Simulation summary

* 2H-molybdenum disulfide (P6₃/mmc), Sᵢ⁰, 24-atom supercell, Mo-rich conditions: PW91 (remark: doubtful: it includes the strain energy of another functional's geometry) defect formation energy 4.83 eV
* SiGeC₂ (P4̄m2), N_C (next to 4 Si), sublattice concentration 1/16: PET-OMat-S (machine-learned potential) energy of substitution -0.93 eV
* Al₂CO (aluminum monoxycarbide) (P6̄m2), (112̄0) facet, 8.6 Å slab: PBE (remark: doubtful: it includes the strain energy of another functional's geometry) surface energy γ 1.18 J/m2
* MoTiNH (112̄0) (R3m), 4.4 Å slab: LDA (remark: doubtful: it includes the strain energy of another functional's geometry) surface energy γ 2.78 J/m2
* TaAlPb₂O₆ (Fm3̄m): PBE me* 0.27 mₑ
* BiAlO₃ (112̄0) (R3̄), 7.6 Å slab: PBEsol surface energy γ 0.81 J/m2
* VRu₃Zr₃Si₂ (101̄0) (P6̄2m), 11.5 Å slab: PBE average nearest-neighbor distance 2.590 Å, slab thickness between the outermost nuclei 10.39 Å, shortest interatomic distance 2.481 Å
* NiCoGeSi (110) (Pmm2), 8.9 Å slab: r2SCAN surface energy γ 1.09 J/m2
* CsCl-type AgLi (110), 6.7 Å slab: PBE surface energy γ 0.62 J/m2
* ZnHg₂STe₂ (Imm2): PBEsol average volume per atom 29.0 Å^3/atom
* wurtzite gallium phosphide (112̄0) (P6₃mc), 7.7 Å slab: rSCAN E_vac − E_VBM 5.88 eV; vs expt.: GaP (F-43m): ionisation energy 6.01 eV
* VNbTi₂O₈ (P1), Pb_Ti (site 2 of 2), sublattice concentration 1/6: PBEsol net spin magnetisation per cell 4 Bohr magnetons, maximum local spin moment 1.414 Bohr magnetons
* Al₄CuRu (P4/mmm), Bᵢ⁰, 24-atom simulation cell: PBEsol density of electronic states g(E) within roughly 0.4 eV on either side of the Fermi level 0.351 states/eV per atom
* rutile tin dioxide (100) (P4₂/mnm), 4.8 Å slab: PBEsol (remark: doubtful: it includes the strain energy of another functional's geometry) surface energy γ 1.31 J/m2
* InAlPBi (R3m), (11-20) surface, 6.5 Å film: PBEsol (remark: doubtful: the gap is so narrow that the bands may be crossed or inverted) calculated min. direct gap 0.248 eV
* ZnPtSc₂, thin (110)-oriented layer, around 9 Å in thickness: PBEsol work function φ 3.71 eV